{"formula": "Ag8In", "sg": "I4/mmm", "case": "(100) surface, 4.3 Å film", "xc": "r2SCAN", "remark": "doubtful", "electronic DOS in a window of about ±0.2 eV centered on the Fermi energy [states/eV per atom]": 0.229}